{"formula": "Cd3SbI3", "sg": "No. 6", "xc": "r2SCAN", "cell volume per atom [Å3/atom]": 41.6}